DFT results

Li2CdSiS3Te in Cm, monoclinic / HSE06 / enthalpy of formation -0.94 eV/atom